DFT results

Compound & System & Theory & Remark & Result \\
\hline
the reaction CH2NC* → CH2* + CN* on Si-terminated NiSi2(111) & - & rev-vdW-DF2 & not checked against measurements & reaction energy with each species adsorbed separately 0.02 eV \\
an isolated pair of neutral K and Ca atoms & lowest electronic state found, relative to the separate atoms & scalar-relativistic ωB97M-V & not checked against measurements & interatomic potential energy U(r) at r = 1.1 Å 69.07 eV; interatomic potential energy U(r) at r = 1.2 Å 49.31 eV; interatomic potential energy U(r) at r = 1.3 Å 35.73 eV; interatomic potential energy U(r) at r = 1.4 Å 26.12 eV; interatomic potential energy U(r) at r = 1.5 Å 19.20 eV; interatomic potential energy U(r) at r = 1.6 Å 14.24 eV \\